With hybrid DFT (HSE06), we obtain for a Zr2RuGe2(100) slab (space group P4/mbm) (6.4 Å thick) a density of states within about 0.2 eV of the Fermi level of 0.544 states/eV per atom.

With rev-vdW-DF2, we obtain for the (110) surface of MgSc3Ir2 (space group P4/mmm) (6.6 Å film) (remark: doubtful: it includes the strain energy of another functional's geometry) a surface energy of 1.51 J/m².

Calculations on a MgNi2Cu3(0001) slab (space group R-3m) (12.5 Å thick) with BEEF-vdW yield a work function of 4.28 eV.

Calculations on Bi3AsSe3O4 (space group Amm2) with hybrid DFT (HSE06) yield a calculated band gap of 1.20 eV.

Calculations on Nb4GaSb2 (space group I4/mcm) with DFT (r2SCAN) yield a volume of 19.5 Å³ per atom.

Calculations on a Ca6Sn2O(111) slab (space group Fm-3m) (16.9 Å thick) with DFT-PBEsol yield a surface energy of 0.90 J/m².

Calculations on BaSrMgIn (space group F-43m) with DFT (r2SCAN) yield a lattice constant a of 8.412 Å, a density of 4.063 g/cm³, a mean distance to the nearest neighbour of 3.642 Å and a shortest distance between two atoms of 3.642 Å.

With PET-OMat-S (machine-learned potential), we obtain for a neutral nickel-on-indium antisite (NiIn) in Ni4AuIn (space group F-43m) (24-atom supercell, elemental reference states) (remark: not the ground state) a defect formation energy of 1.07 eV.

With OFR2, we obtain for a neutral Sr vacancy in SrZn2AlSi (space group I4mm) (25-atom cell, from the pure elements) (remark: doubtful: it includes the strain energy of another functional's geometry) a defect formation energy of 3.28 eV.

With hybrid DFT (HSE06), we obtain for the (010) surface of Pt5Al (space group Cmmm) (11.7 Å film) a work function of 5.50 eV.

Calculations on ordered Hf0.25Zr0.75MnRhGe (space group P-43m) with r2SCAN+rVV10 yield a calculated band gap of 0.33 eV.

Calculations on a SrZn3(100) slab (space group Pmmn) (10.7 Å thick) with hybrid DFT (HSE06) yield a work function of 3.48 eV.

Calculations on a germanium substitutional on lead (GePb) (next to 5 S and 1 Se) in Pb7SnS6Se2 (space group P-1) (1-in-14 replacement) with hybrid DFT (HSE06) (remark: doubtful: the cells may differ in a second way, such as a distortion that only some of them made, so their differences needn't come from the stated change) yield a calculated widest gap near the Fermi level of 1.036 eV and a calculated gap between filled and empty levels of 1.036 eV.

With DFT-PBEsol, we obtain for a SrHfPt(100) slab (space group P4/nmm) (7.0 Å thick) a surface energy of 1.24 J/m².

Calculations on a barium substitutional on strontium (BaSr) (18-fold site) in Sr3Ag9In2 (space group C2/m) (1-in-6 replacement) with hybrid DFT (HSE06) yield a density of states within about 0.4 eV of the Fermi level of 0.377 states/eV per atom.

With PET-OMat-S (machine-learned potential), we obtain for a neutral vacancy on the tin sublattice (VSn) in UNi4Sn (space group F-43m) (24-atom supercell, elemental reference states) a defect formation energy of 0.42 eV.

Calculations on a neutral Ca vacancy in Na3Ca3AlP4 (space group P63mc) (44-atom cell, from the pure elements) with DFT (LDA) (remark: doubtful: it includes the strain energy of another functional's geometry) yield a defect formation energy of 4.41 eV.

With r2SCAN+SOC, we obtain for a Zr2V3Pt(10-10) slab (space group P63/mmc) (8.8 Å thick) (remark: doubtful: it includes the strain energy of another functional's geometry) a surface energy of 2.43 J/m².

With r2SCAN+SOC, we obtain for a SrIr4Ga2Ge4(001) slab (space group I-42m) (4.5 Å thick) a calculated band gap of 0.00 eV.

Calculations on a neutral chromium-on-niobium antisite (CrNb) in Nb2MoCrN4 (space group C2/m) (32-atom simulation cell) with DFT (r2SCAN) (remark: doubtful) yield a mean outward shift of the defect site's first shell of neighbours of -0.048 Å and a largest shift of a host atom of 0.126 Å.

Calculations on a neutral vacancy on the boron sublattice (v_B) in CaVB4 (space group P6/mmm) (24-atom supercell, elemental reference states) with SOGGA yield a defect formation energy of 3.04 eV.

With DFT-PBEsol, we obtain for a (101) slab of Mg3Zr4 (roughly 9 Å in thickness, a {771} face of the cubic parent, outermost magnesium substituted with lithium) a work function of 3.38 eV.

Calculations on a ThNiSi(110) slab (space group I41md) (4.3 Å thick) with DFT (LDA) yield a work function of 3.49 eV.

With r2SCAN-L, we obtain for Zr2Cu3Al (space group Fmmm) (remark: doubtful: it includes the strain energy of another functional's geometry) an energy of formation of -0.24 eV per atom.

Calculations on HfPdSi (space group P21/m) with MACE-MPA-0 (machine-learned potential) yield a bulk modulus of 176 GPa.

With DFT-PBEsol, we obtain for a selenium substitutional on sulfur (SeS) in PtRh2S4 (space group I41/amd) (1-in-16 replacement) a density of states within about 0.4 eV of the Fermi level of 0.509 states/eV per atom.

With HSEsol, we obtain for Ta4Cu3 (space group P6/mmm) a density of states within about 0.4 eV of the Fermi level of 0.585 states/eV per atom.

Calculations on a (101) slab of Pt4Au (roughly 10 Å in thickness, a {531} face of the cubic parent, outermost platinum substituted with nickel) with hybrid DFT (HSE06) (remark: doubtful) yield a work function of 4.70 eV.

Calculations on a neutral vacancy on the aluminum sublattice (VAl) (5-fold site) in LaPtPdAl2 (space group P4/nmm) (30-atom supercell, elemental reference states) with DFT-PBEsol yield a defect formation energy of 1.99 eV.

Calculations on a neutral platinum-on-zirconium antisite (PtZr) in ZrMnPt2 (space group P4/mmm) (32-atom simulation cell) with SOGGA yield a density of states within about 0.4 eV of the Fermi level of 0.578 states/eV per atom, a spin polarisation near the Fermi level of -65.48 %, a net spin moment of the cell of 26.5 μB and a largest spin moment on one atom of 3.378 μB.

With BEEF-vdW, we obtain for a MgFeF4(001) slab (space group C2/c) (3.6 Å thick) (remark: doubtful: it includes the strain energy of another functional's geometry) a surface energy of 0.49 J/m².

Calculations on YCo2Ir3 (space group Cmmm) with DFT-PBEsol yield an energy of formation of -0.21 eV per atom.